r2SCAN+rVV10 run on I4/mmm ZrAl3(001) on Pm-3m LaZn(110) finished: W_sep = 2.29 J/m2, minimum atom–atom distance between film and substrate = 2.58 angstrom, work function of the film minus that of the substrate = 1.13 eV
r2SCAN+rVV10 with HSE06 band edges run on P-3m1 ZrS2 (0001) deposited on P-3m1 SnSe2 (0001) finished: valence band offset of the film with respect to the substrate = -0.570 eV, conduction band offset of the film with respect to the substrate = -0.168 eV
HSE06 + SOC run on InxGa1−xAs (x = 0.25)/InxAl1−xAs (x = 0.5625) interface (substrate: In0.375Al0.625As(001)) finished: conduction band offset of the second layer with respect to the first layer = 0.339 eV, valence band offset of the first layer with respect to the second layer = 0.228 eV, calculated Eg(first layer) = 0.750 eV, calculated Eg(second layer) = 1.32 eV
r2SCAN+rVV10 run on R-3m KYS2 (10-11)/Fd-3m Si (100) interface, fit 3 finished: W_sep = 1.15 J/m2, minimum atom–atom distance between film and substrate = 2.19 angstrom, dipole-induced potential shift at the interface = -2.07 eV
r2SCAN+rVV10 run on R-3m KLuS2 (0001)/I-42d CuInS2 (101) interface finished: W_sep = 0.295 J/m2, minimum atom–atom distance between film and substrate = 3.05 angstrom, dipole-induced potential shift at the interface = -2.99 eV
r2SCAN+rVV10 run on Fd-3m NdPt2 (111)/Fm-3m Au (111) interface finished: W_sep = 2.90 J/m2, minimum atom–atom distance between film and substrate = 2.70 angstrom, work function of the film minus that of the substrate = -1.07 eV
r2SCAN+rVV10 run on Fm-3m ZrC (100)/P2_12_12_1 BaGeO3 (001) interface (remark: this method failed a lab check: work of separation) finished: W_sep = 0.784 J/m2
r2SCAN+rVV10 run on P2_1/c Ba3As14 (010)/F-43m InP (110) interface finished: W_sep = 0.607 J/m2, minimum atom–atom distance between film and substrate = 2.74 angstrom, dipole-induced potential shift at the interface = -0.450 eV